Relaxed structures from a DFT study of P on Ge's site at the 90° Shockley partial in Ge (Fd-3m)

They can include metastable forms and reference structures, such as a clean host or a free molecule. Learned potentials proposed many of the starting structures, and made any amorphous part.

The defect in the dipole's cell (Ge575P, net moment 1 μB), relaxed in r2SCAN:
576
Lattice="19.6666 -19.7399 -0.006 21.9507 19.7399 -0.0039 0 0 16.0607" pbc="T T T"
Ge 17.186 -13.56 0.039
Ge 24.11 -13.551 0.036
Ge 19.497 -12.737 0.031
Ge 26.378 -12.677 0.028
Ge 12.454 -10.284 0.03
Ge 10.131 -6.041 0.047
Ge 32.076 6.046 0.039
Ge 34.409 6.951 0.041
Ge 27.414 9.456 -0.002
Ge 22.746 10.283 -0.005
Ge 29.754 10.289 0.029
Ge 15.842 12.698 0.03
Ge 22.712 12.745 0.035
Ge 18.108 13.568 0.037
Ge 25.024 13.567 0.045
Ge 21.94 -16.852 0.092
Ge 17.289 -16.021 0.08
Ge 7.799 -6.946 0.052
Ge 10.119 -3.518 0.07
Ge 33.135 -3.015 0.089
Ge 5.276 -2.869 0.11
Ge 36.933 2.878 0.09
Ge 9.039 3.031 0.114
Ge 32.085 3.523 0.052
Ge 4.543 3.734 0.096
Ge 18.005 16.019 0.088
Ge 24.919 16.028 0.088
Ge 20.274 16.867 0.093
Ge 39.636 -0.411 0.171
Ge 2.59 0.426 0.189
Ge 37.284 0.419 0.228
Ge 4.942 -0.408 0.261
Ge 32.684 -0.617 0.46
Ge 9.487 0.652 0.545
Ge 30.352 -0.631 1.522
Ge 11.861 0.67 1.493
Ge 29.915 -3.029 1.838
Ge 16.443 -0.412 1.769
Ge 23.382 -0.403 1.846
Ge 18.802 0.415 1.836
Ge 25.736 0.427 1.796
Ge 29.774 -10.22 1.941
Ge 32.092 -7.062 1.946
Ge 25.217 -6.992 1.945
Ge 20.66 -6.163 1.946
Ge 27.517 -6.19 1.931
Ge 27.592 -3.758 1.867
Ge 20.771 -3.701 1.908
Ge 13.729 -3.628 1.899
Ge 16.131 -2.862 1.895
Ge 23.103 -2.856 1.901
Ge 19.097 2.867 1.895
Ge 26.069 2.875 1.902
Ge 12.306 3.051 1.865
Ge 28.472 3.64 1.907
Ge 21.43 3.709 1.907
Ge 14.618 3.759 1.88
Ge 14.677 6.199 1.922
Ge 21.542 6.171 1.947
Ge 16.979 6.998 1.945
Ge 10.12 7.105 1.938
Ge 12.425 10.254 1.931
Ge 20.663 -13.562 2.045
Ge 15.994 -12.748 2.041
Ge 22.955 -12.732 2.037
Ge 15.969 -10.274 2.006
Ge 22.915 -10.277 1.993
Ge 18.298 -9.455 1.994
Ge 11.288 -9.423 2.039
Ge 25.206 -9.435 1.983
Ge 18.331 -6.989 1.953
Ge 11.303 -6.912 2.042
Ge 34.369 -6.245 2.039
Ge 13.662 -6.114 1.957
Ge 28.544 6.124 1.964
Ge 7.85 6.26 2.047
Ge 30.905 6.918 2.036
Ge 23.873 6.997 1.958
Ge 17.002 9.443 1.986
Ge 30.92 9.429 2.037
Ge 23.908 9.462 1.998
Ge 19.293 10.285 1.996
Ge 26.238 10.28 2.011
Ge 19.255 12.74 2.04
Ge 26.213 12.753 2.047
Ge 21.547 13.571 2.048
Ge 18.481 -16.849 2.095
Ge 20.771 -16.019 2.09
Ge 13.669 -13.591 2.058
Ge 6.588 -6.146 2.065
Ge 34.275 -3.819 2.097
Ge 6.507 -3.67 2.104
Ge 36.505 -2.881 2.082
Ge 8.826 -2.768 2.117
Ge 33.378 2.763 2.088
Ge 5.688 2.898 2.114
Ge 35.696 3.672 2.084
Ge 7.91 3.828 2.109
Ge 21.437 16.027 2.093
Ge 23.729 16.858 2.103
Ge 1.476 -0.417 2.189
Ge 36.162 -0.429 2.249
Ge 40.746 0.428 2.175
Ge 6.052 0.446 2.292
Ge 33.775 0.311 2.421
Ge 8.431 -0.324 2.482
Ge 12.927 -0.309 3.577
Ge 29.254 0.304 3.615
Ge 26.861 -0.412 3.777
Ge 15.324 0.428 3.751
Ge 28.626 -7.026 3.939
Ge 30.94 -6.321 3.943
Ge 24.112 -6.146 3.949
Ge 30.965 -3.924 3.891
Ge 17.28 -3.697 3.91
Ge 24.232 -3.689 3.901
Ge 19.64 -2.873 3.911
Ge 26.556 -2.859 3.881
Ge 12.559 -2.76 3.898
Ge 19.919 -0.418 3.852
Ge 22.268 0.429 3.86
Ge 29.645 2.76 3.898
Ge 15.668 2.874 3.879
Ge 22.561 2.883 3.912
Ge 17.987 3.697 3.906
Ge 24.922 3.708 3.916
Ge 11.257 3.936 3.897
Ge 18.091 6.156 3.948
Ge 11.261 6.339 3.934
Ge 13.573 7.049 3.929
Ge 13.575 9.472 3.947
Ge 19.497 -12.737 4.046
Ge 26.371 -12.689 4.043
Ge 12.454 -10.285 4.045
Ge 19.462 -10.275 4.006
Ge 26.337 -10.255 3.996
Ge 14.793 -9.45 4.009
Ge 21.773 -9.447 3.996
Ge 28.626 -9.444 3.952
Ge 14.823 -6.965 3.969
Ge 21.802 -6.986 3.958
Ge 17.176 -6.164 3.956
Ge 25.028 6.174 3.961
Ge 20.402 6.995 3.96
Ge 27.382 6.973 3.975
Ge 20.435 9.455 4
Ge 27.414 9.456 4.015
Ge 15.87 10.267 3.996
Ge 22.746 10.283 4.01
Ge 29.754 10.289 4.044
Ge 21.937 -16.855 4.107
Ge 17.287 -16.021 4.094
Ge 17.185 -13.56 4.054
Ge 24.104 -13.558 4.051
Ge 7.799 -6.946 4.067
Ge 10.131 -6.041 4.062
Ge 10.119 -3.518 4.085
Ge 33.175 -3.002 4.123
Ge 5.276 -2.869 4.125
Ge 36.93 2.876 4.104
Ge 9.039 3.032 4.129
Ge 32.089 3.515 4.065
Ge 4.539 3.729 4.111
Ge 32.077 6.041 4.053
Ge 34.408 6.95 4.056
Ge 15.841 12.699 4.05
Ge 22.712 12.745 4.05
Ge 18.106 13.571 4.052
Ge 25.024 13.566 4.06
Ge 17.987 16.022 4.094
Ge 24.92 16.028 4.102
Ge 20.262 16.865 4.102
Ge 39.628 -0.412 4.184
Ge 2.59 0.424 4.204
Ge 37.273 0.416 4.241
Ge 4.943 -0.408 4.275
Ge 32.709 -0.622 4.513
Ge 9.487 0.653 4.56
Ge 30.354 -0.642 5.549
Ge 11.861 0.671 5.508
Ge 16.443 -0.411 5.786
Ge 25.749 0.422 5.81
Ge 27.524 -6.181 5.941
Ge 20.782 -3.7 5.919
Ge 27.591 -3.743 5.904
Ge 13.729 -3.628 5.915
Ge 29.898 -3.024 5.874
Ge 16.133 -2.861 5.912
Ge 23.117 -2.857 5.909
Ge 23.391 -0.404 5.86
Ge 18.802 0.415 5.854
Ge 19.097 2.867 5.911
Ge 26.074 2.871 5.916
Ge 12.306 3.052 5.879
Ge 28.479 3.629 5.918
Ge 21.43 3.709 5.924
Ge 14.617 3.763 5.893
Ge 14.675 6.204 5.934
Ge 15.971 -10.272 6.021
Ge 22.915 -10.276 6.009
Ge 29.775 -10.223 5.956
Ge 18.3 -9.454 6.008
Ge 25.205 -9.433 5.999
Ge 32.089 -7.086 5.958
Ge 18.333 -6.988 5.968
Ge 25.226 -6.989 5.96
Ge 20.663 -6.162 5.96
Ge 13.662 -6.114 5.973
Ge 28.546 6.116 5.975
Ge 21.542 6.171 5.964
Ge 30.906 6.916 6.05
Ge 16.978 7 5.96
Ge 23.872 6.996 5.974
Ge 10.119 7.103 5.954
Ge 17 9.444 6
Ge 23.907 9.462 6.014
Ge 12.43 10.24 5.96
Ge 19.291 10.287 6.01
Ge 26.238 10.278 6.027
Ge 18.48 -16.849 6.109
Ge 20.77 -16.019 6.105
Ge 13.672 -13.587 6.073
Ge 20.663 -13.562 6.06
Ge 15.997 -12.745 6.056
Ge 22.955 -12.732 6.052
Ge 11.288 -9.424 6.054
Ge 11.303 -6.913 6.057
Ge 34.359 -6.241 6.053
Ge 6.587 -6.146 6.08
Ge 34.302 -3.812 6.115
Ge 6.506 -3.67 6.12
Ge 36.525 -2.882 6.115
Ge 8.825 -2.768 6.132
Ge 33.383 2.775 6.111
Ge 5.687 2.896 6.129
Ge 35.701 3.679 6.1
Ge 7.909 3.826 6.125
Ge 7.849 6.257 6.063
Ge 30.92 9.427 6.051
Ge 19.254 12.742 6.054
Ge 26.213 12.752 6.063
Ge 21.546 13.572 6.063
Ge 21.432 16.027 6.103
Ge 23.725 16.857 6.114
Ge 1.475 -0.418 6.202
Ge 40.746 0.428 6.186
Ge 36.168 -0.43 6.273
Ge 6.051 0.444 6.308
Ge 8.431 -0.324 6.496
Ge 33.79 0.334 6.455
Ge 12.925 -0.308 7.592
Ge 29.276 0.314 7.636
Ge 26.878 -0.411 7.792
Ge 15.322 0.431 7.766
Ge 28.63 -7.023 7.95
Ge 30.942 -6.312 7.949
Ge 30.955 -3.911 7.914
Ge 17.287 -3.697 7.924
Ge 24.223 -3.687 7.925
Ge 19.651 -2.873 7.926
Ge 26.539 -2.856 7.904
Ge 12.557 -2.76 7.912
Ge 19.924 -0.418 7.867
Ge 22.276 0.427 7.874
Ge 29.648 2.766 7.92
Ge 15.665 2.88 7.895
Ge 22.565 2.881 7.927
Ge 17.985 3.699 7.921
Ge 24.926 3.704 7.931
Ge 11.256 3.935 7.913
Ge 11.261 6.337 7.95
Ge 13.575 7.04 7.95
Ge 19.462 -10.275 8.021
Ge 26.338 -10.255 8.01
Ge 14.795 -9.448 8.025
Ge 21.773 -9.446 8.011
Ge 28.627 -9.441 7.965
Ge 14.824 -6.964 7.984
Ge 21.804 -6.986 7.973
Ge 17.178 -6.164 7.97
Ge 24.114 -6.145 7.963
Ge 18.09 6.157 7.963
Ge 25.03 6.171 7.976
Ge 20.4 6.996 7.974
Ge 27.386 6.964 7.99
Ge 13.579 9.458 7.969
Ge 20.433 9.457 8.014
Ge 27.415 9.451 8.029
Ge 15.87 10.267 8.012
Ge 22.744 10.284 8.025
Ge 21.936 -16.856 8.121
Ge 17.29 -16.02 8.109
Ge 17.187 -13.559 8.07
Ge 24.104 -13.558 8.066
Ge 19.498 -12.736 8.061
Ge 26.371 -12.688 8.058
Ge 12.455 -10.283 8.06
Ge 7.799 -6.947 8.082
Ge 10.13 -6.042 8.077
Ge 10.118 -3.518 8.1
Ge 33.174 -3.005 8.129
Ge 5.271 -2.87 8.14
Ge 36.934 2.879 8.12
Ge 9.038 3.03 8.145
Ge 32.09 3.525 8.084
Ge 4.538 3.729 8.126
Ge 32.078 6.046 8.07
Ge 34.41 6.952 8.072
Ge 29.754 10.287 8.059
Ge 15.839 12.7 8.059
Ge 22.711 12.746 8.065
Ge 18.105 13.57 8.067
Ge 25.023 13.567 8.075
Ge 18.007 16.021 8.118
Ge 24.914 16.028 8.117
Ge 20.276 16.866 8.123
Ge 39.638 -0.412 8.199
Ge 2.588 0.423 8.217
Ge 4.941 -0.408 8.29
Ge 37.287 0.42 8.255
Ge 32.725 -0.624 8.534
Ge 9.486 0.652 8.576
Ge 11.86 0.67 9.524
Ge 30.37 -0.64 9.576
Ge 16.443 -0.411 9.798
Ge 25.761 0.42 9.825
Ge 20.783 -3.699 9.941
Ge 27.594 -3.741 9.919
Ge 13.729 -3.628 9.928
Ge 29.902 -3.02 9.907
Ge 16.133 -2.861 9.923
Ge 23.12 -2.856 9.935
Ge 23.4 -0.404 9.876
Ge 18.802 0.415 9.866
Ge 19.097 2.867 9.924
Ge 26.077 2.869 9.934
Ge 12.305 3.052 9.895
Ge 28.483 3.625 9.942
Ge 21.43 3.709 9.937
Ge 14.616 3.763 9.913
Ge 15.972 -10.271 10.036
Ge 22.916 -10.276 10.024
Ge 29.775 -10.222 9.969
Ge 18.301 -9.453 10.024
Ge 25.206 -9.432 10.012
Ge 32.089 -7.085 9.962
Ge 18.334 -6.987 9.983
Ge 25.227 -6.988 9.974
Ge 20.665 -6.161 9.976
Ge 27.526 -6.179 9.951
Ge 13.662 -6.114 9.987
Ge 28.548 6.113 9.996
Ge 14.675 6.204 9.957
Ge 21.542 6.171 9.977
Ge 16.978 6.999 9.976
Ge 23.873 6.996 9.987
Ge 10.119 7.103 9.969
Ge 17 9.444 10.015
Ge 23.907 9.462 10.027
Ge 12.43 10.242 9.974
Ge 19.291 10.286 10.027
Ge 26.238 10.278 10.039
Ge 18.481 -16.849 10.126
Ge 20.771 -16.019 10.12
Ge 13.674 -13.585 10.088
Ge 20.663 -13.562 10.075
Ge 15.998 -12.744 10.072
Ge 22.956 -12.731 10.067
Ge 11.289 -9.423 10.069
Ge 11.303 -6.912 10.072
Ge 34.36 -6.242 10.064
Ge 6.587 -6.146 10.095
Ge 34.305 -3.813 10.118
Ge 6.505 -3.67 10.133
Ge 36.528 -2.883 10.128
Ge 8.824 -2.768 10.146
Ge 33.386 2.779 10.126
Ge 5.687 2.896 10.144
Ge 35.703 3.681 10.115
Ge 7.909 3.826 10.14
Ge 7.849 6.258 10.077
Ge 30.906 6.917 10.067
Ge 30.92 9.428 10.067
Ge 19.253 12.742 10.069
Ge 26.212 12.752 10.077
Ge 21.546 13.571 10.079
Ge 21.432 16.027 10.127
Ge 23.725 16.857 10.135
Ge 1.477 -0.418 10.218
Ge 40.75 0.428 10.202
Ge 36.183 -0.429 10.282
Ge 6.05 0.444 10.322
Ge 8.43 -0.324 10.512
Ge 33.812 0.341 10.464
Ge 12.926 -0.31 11.607
Ge 29.288 0.29 11.672
Ge 26.883 -0.411 11.816
Ge 15.323 0.428 11.78
Ge 30.97 -3.916 11.94
Ge 17.281 -3.697 11.938
Ge 24.235 -3.687 11.949
Ge 19.641 -2.872 11.939
Ge 26.56 -2.856 11.927
Ge 12.558 -2.76 11.927
Ge 19.922 -0.418 11.88
Ge 22.273 0.429 11.885
Ge 29.651 2.753 11.946
Ge 15.668 2.874 11.909
Ge 22.563 2.883 11.941
Ge 17.987 3.698 11.935
Ge 24.924 3.707 11.944
Ge 11.257 3.936 11.928
Ge 19.463 -10.274 12.037
Ge 26.338 -10.254 12.024
Ge 14.794 -9.449 12.039
Ge 21.775 -9.445 12.027
Ge 28.627 -9.441 11.978
Ge 14.824 -6.964 11.999
Ge 21.804 -6.985 11.988
Ge 28.628 -7.022 11.961
Ge 30.942 -6.315 11.955
Ge 17.177 -6.164 11.985
Ge 24.114 -6.144 11.977
Ge 18.091 6.157 11.978
Ge 25.029 6.173 11.99
Ge 11.26 6.339 11.965
Ge 20.402 6.995 11.989
Ge 27.383 6.971 12.003
Ge 13.572 7.051 11.971
Ge 13.573 9.475 11.992
Ge 20.435 9.455 12.029
Ge 27.414 9.455 12.043
Ge 15.87 10.266 12.028
Ge 22.746 10.283 12.04
Ge 21.937 -16.855 12.137
Ge 17.29 -16.02 12.125
Ge 17.187 -13.558 12.085
Ge 24.105 -13.558 12.081
Ge 19.499 -12.736 12.077
Ge 26.371 -12.688 12.073
Ge 12.455 -10.283 12.075
Ge 7.799 -6.946 12.097
Ge 10.131 -6.041 12.092
Ge 10.119 -3.518 12.114
Ge 33.185 -2.999 12.134
Ge 36.934 2.879 12.136
Ge 32.09 3.521 12.1
Ge 4.539 3.729 12.141
Ge 32.078 6.044 12.085
Ge 34.41 6.952 12.087
Ge 29.753 10.289 12.074
Ge 15.841 12.698 12.068
Ge 22.712 12.745 12.081
Ge 18.106 13.57 12.084
Ge 25.024 13.567 12.09
Ge 17.989 16.021 12.141
Ge 24.919 16.028 12.133
Ge 20.264 16.864 12.145
Ge 5.275 -2.869 12.155
Ge 39.64 -0.412 12.215
Ge 2.589 0.424 12.234
Ge 9.039 3.032 12.16
Ge 4.942 -0.408 12.306
Ge 37.292 0.42 12.268
Ge 32.738 -0.616 12.531
Ge 9.486 0.653 12.591
Ge 11.86 0.67 13.539
Ge 30.401 -0.627 13.638
Ge 16.443 -0.412 13.814
Ge 25.746 0.424 13.836
Ge 13.729 -3.628 13.944
Ge 29.91 -3.025 13.938
Ge 16.131 -2.862 13.94
Ge 23.105 -2.855 13.943
Ge 23.389 -0.403 13.889
Ge 18.802 0.415 13.88
Ge 19.097 2.867 13.94
Ge 26.072 2.873 13.947
Ge 12.306 3.051 13.91
Ge 28.476 3.639 13.95
Ge 14.618 3.759 13.925
Ge 22.916 -10.276 14.04
Ge 29.774 -10.219 13.983
Ge 18.3 -9.454 14.039
Ge 25.207 -9.434 14.028
Ge 32.089 -7.055 13.976
Ge 18.332 -6.988 13.998
Ge 25.219 -6.99 13.99
Ge 20.662 -6.162 13.99
Ge 27.519 -6.187 13.963
Ge 13.662 -6.114 14.002
Ge 27.591 -3.753 13.96
Ge 20.773 -3.7 13.951
Ge 21.43 3.709 13.952
Ge 28.545 6.123 14.007
Ge 14.677 6.199 13.967
Ge 21.542 6.171 13.992
Ge 16.979 6.999 13.991
Ge 23.873 6.997 14.002
Ge 10.12 7.105 13.985
Ge 17.002 9.444 14.03
Ge 23.908 9.462 14.043
Ge 12.423 10.26 14.004
Ge 19.293 10.285 14.041
Ge 18.481 -16.849 14.141
Ge 20.772 -16.018 14.136
Ge 13.672 -13.586 14.103
Ge 20.664 -13.562 14.091
Ge 15.997 -12.745 14.087
Ge 22.956 -12.731 14.083
Ge 15.971 -10.272 14.051
Ge 11.289 -9.423 14.084
Ge 11.303 -6.912 14.088
Ge 34.37 -6.25 14.079
Ge 6.587 -6.146 14.111
Ge 34.28 -3.826 14.131
Ge 6.507 -3.67 14.149
Ge 33.384 2.777 14.142
Ge 35.702 3.679 14.131
Ge 7.85 6.26 14.093
Ge 30.905 6.918 14.081
Ge 30.92 9.429 14.082
Ge 26.238 10.279 14.055
Ge 19.255 12.74 14.084
Ge 26.213 12.753 14.093
Ge 21.548 13.571 14.094
Ge 21.438 16.027 14.139
Ge 23.729 16.858 14.148
Ge 36.508 -2.882 14.16
Ge 8.826 -2.767 14.162
Ge 1.477 -0.416 14.235
Ge 40.748 0.429 14.219
Ge 5.688 2.898 14.16
Ge 7.909 3.828 14.156
Ge 36.184 -0.427 14.296
Ge 6.051 0.446 14.338
Ge 8.431 -0.324 14.527
Ge 33.815 0.337 14.472
Ge 12.926 -0.309 15.622
Ge 29.239 0.33 15.666
Ge 26.853 -0.407 15.83
Ge 15.324 0.428 15.796
Ge 26.52 -2.852 15.938
Ge 12.558 -2.76 15.943
Ge 19.92 -0.418 15.896
Ge 22.27 0.429 15.901
Ge 15.668 2.875 15.924
Ge 11.257 3.935 15.943
Ge 26.348 -10.238 16.04
Ge 21.772 -9.447 16.041
Ge 28.645 -9.424 15.995
Ge 14.823 -6.964 16.015
Ge 21.799 -6.987 16.003
Ge 28.623 -6.995 15.981
Ge 30.946 -6.268 15.983
Ge 17.176 -6.164 16.001
Ge 24.108 -6.147 15.993
P 30.95 -3.904 15.951
Ge 17.281 -3.698 15.954
Ge 24.208 -3.689 15.956
Ge 19.641 -2.873 15.955
Ge 29.638 2.778 15.954
Ge 22.562 2.883 15.957
Ge 17.987 3.697 15.951
Ge 24.922 3.708 15.959
Ge 18.092 6.156 15.993
Ge 25.028 6.174 16.006
Ge 11.261 6.337 15.979
Ge 13.575 7.04 15.979
Ge 20.402 6.995 16.004
Ge 27.383 6.972 16.019
Ge 13.581 9.461 15.998
Ge 20.435 9.455 16.044
Ge 15.873 10.265 16.043
Ge 19.461 -10.275 16.052
Ge 14.793 -9.45 16.055
